| Formula | Space group | Theory | Total (electronic + ionic) dielectric constant |
|---|---|---|---|
| orthorhombic In₂CaTe₄ | Cccm | r2SCAN and r2SCAN+rVV10 | 16 |